Computed values

formula, symmetry, case, theory, remark, result
indium antimonide (InSb), -, P_{In}, DD-RSH-CAM, "an unsure finite-size correction; a lower state may be missing; spin-orbit coupling matters here, and is left out; this method missed its lab check", (+/0) defect level above the top of the valence band 0.38 eV; donor ionization energy (+/0) 0.05 eV
cristobalite-like germanium diselenide, I-42d, Mo_{Ge}, HSE06 hybrid DFT, less sure for a partly filled d or f shell; the host's gap may be too narrow, (+/0) defect level above the top of the valence band 0.82 eV; donor ionization energy (+/0) 1.66 eV
Mg_i in amorphous Si₂N₂O, -, "lowest-energy site per supercell, averaged over supercells", PBEsol on r2SCAN geometries, not checked against measurements; a learned potential made the glass; the guest binds to a flaw of the glass in some cells; this method may prefer other sites, (2+/0) defect level above the top of the valence band 1.22 eV
ferroelectric lithium niobate, -, C_{Nb}, r2SCAN with HSE06 band edges, the host's gap is unsure; the carriers probably lie mostly on the host's atoms; this method missed its lab check, (3+/−) defect level above the top of the valence band 1.55 eV; (3+/−) defect level below the bottom of the conduction band 3.48 eV
Bi_Ga in free-standing monolayer GaS, -, -, rev-vdW-DF2, its spin or shape changed in this method; such values missed their lab check, acceptor ionization energy (0/−) 2.39 eV; (0/−) defect level below the bottom of the conduction band 0.04 eV; (0/-1) charge transition level relative to the vacuum level -4.05 eV; (−/2−) defect level above the top of the valence band 3.05 eV; (−/2−) defect level below the bottom of the conduction band -0.62 eV; (-1/-2) charge transition level relative to the vacuum level -3.40 eV
rhombohedral indium gallium zinc oxide (ZnInGaO₄), R3m, Arᵢ, DD-RSH-CAM, the carriers may be the host's own; a lower state may be missing; the host's gap may be too wide; this method missed its lab check, (2+/0) defect level above the top of the valence band 3.12 eV; (2+/0) defect level below the bottom of the conduction band 1.34 eV
free-standing 1T-PtSe₂ monolayer with Bi at the Se site, -, -, dielectric-dependent range-separated hybrid r2SCAN, such values missed their lab check, (+/0) defect level above the top of the valence band 0.51 eV; donor ionization energy (+/0) 1.96 eV; (+1/0) charge transition level relative to the vacuum level -5.93 eV; acceptor ionization energy (0/−) 1.25 eV; (0/−) defect level below the bottom of the conduction band 1.22 eV; (0/-1) charge transition level relative to the vacuum level -5.19 eV
Ge_Se in free-standing monolayer InSe, -, -, r2SCAN+rVV10, such values missed their lab check, (2+/+) defect level above the top of the valence band -0.34 eV; (2+/+) defect level below the bottom of the conduction band 2.42 eV; (+2/+1) charge transition level relative to the vacuum level -6.61 eV; (+/0) defect level above the top of the valence band 0.19 eV; donor ionization energy (+/0) 1.88 eV; (+1/0) charge transition level relative to the vacuum level -6.08 eV